Formula & Symmetry & Theory & Result \\
\hline
HgGa2O4 & Fd-3m & HSE06 hybrid DFT & calculated energy band gap 2.18 eV \\
RaCeN2 & P63/mmc, No. 194 & r2SCAN shifted to the HSE06 gap & calculated energy difference ΔE (absorption onset minus band gap) 0.27 eV; direct absorption onset at α = 10 μm⁻¹ 2.17 eV; α_direct at λ = 589 nm 6.0 per μm; photovoltaic efficiency limit of a 0.5 μm film from direct optical transitions 23.2 % \\
MgIr3 & Cmmm, No. 65 & r2SCAN meta-GGA & colour parameter L* 88; CIELAB a* (+ red, − green) 0.00; yellowness (b*) 3; C* (CIELAB color) 3 \\
C4H12N6 & P21/c, No. 14 & r2SCAN+rVV10 & energy separation ΔE to the next valence band 0.00 eV \\
BaNi3Ag2 & P6/mmm, No. 191 & r2SCAN meta-GGA & Ni quadrupolar coupling magnitude 6.26 MHz; position of the highest-frequency peak in the nickel NQR spectrum 3.30 MHz; principal component of the electric field gradient at the silver site -14.5 ×10²¹ V/m²; electric field gradient asymmetry η at the silver nucleus 0.00 \\
WNiPt6 & I4/mmm & r2SCAN meta-GGA & ratio of absorption cross-section to particle volume for a small sphere suspended in water at wavelengths of 400 to 700 nm 10 μm²/μm³; ratio of absorption cross-section to particle volume for a small sphere suspended in water at wavelengths of 700 to 1350 nm 2.7 μm²/μm³ \\
YAgZn & C2/m & r2SCAN meta-GGA & ratio of absorption cross-section to particle volume for a small sphere suspended in water at wavelengths of 400 to 700 nm 29 μm²/μm³; ratio of absorption cross-section to particle volume for a small sphere suspended in water at wavelengths of 700 to 1350 nm 4.8 μm²/μm³ \\
GdRuO4 & C2/c, No. 15 & r2SCAN meta-GGA & calculated direct band gap 0.99 eV \\
C17H13NO2 & P21 & r2SCAN+rVV10 & ⟨q_Bader⟩(C) 0.16 e; ⟨q_Bader⟩(H) 0.06 e; ⟨q_Bader⟩(O) -1.17 e; ⟨q_Bader⟩(N) -1.19 e \\
Ca2TiSiO6 & Fm-3m, No. 225 & r2SCAN meta-GGA & C11 382 GPa; C12 136 GPa; C44 150 GPa \\
TaMn12 & Fmm2, No. 42 & r2SCAN meta-GGA & electron occupation of the 5d subshell per tantalum atom 4.2; tantalum 5d band centre (filled states only, Fermi level at zero) -1.98 eV; electron occupation of the 3d subshell per manganese atom 5.7; manganese 3d band centre (filled states only, Fermi level at zero) -3.01 eV \\
Ca2MoO5 & C2 & r2SCAN meta-GGA & C46 -1.6 GPa \\
BaPt2Al3 & C2/m, No. 12 & r2SCAN meta-GGA & product of resistivity and electron mean free path along the least favourable axis 45.3 ×10⁻¹⁶ Ω m² \\
C4H12N14O2 & P21/c, No. 14 & r2SCAN+rVV10 & bulk-to-shear modulus ratio 2.85; longitudinal speed of sound 4.14 km s⁻¹; speed of sound (transverse waves) 2.03 km s⁻¹; average sound velocity 2.28 km s⁻¹; Debye characteristic temperature 330 K; κ_ph,min 1.1 W/mK \\
C12H16CuN2O8 & P-1, No. 2 & r2SCAN+rVV10 & magnetic moment per atom 0.03 μB/atom \\
calcium tantalum aluminum silicate (Ca3Al3TaSi2O14) & P321, No. 150 & r2SCAN meta-GGA & ⟨q_Bader⟩(Ca) 1.66 e; ⟨q_Bader⟩(Al) 2.57 e; ⟨q_Bader⟩(Ta) 3.05 e; ⟨q_Bader⟩(Si) 3.31 e; ⟨q_Bader⟩(O) -1.60 e \\